compound  symmetry  functional  remark  energy of mixing from Sn2GeSiO8 and Zr2GeSiO8 in the Imm2 structure [meV/atom]
ZrSnGeSiO$_{8}$  Imm2, no. 44  HSE06  doubtful: it includes the strain energy of another functional's geometry  10.23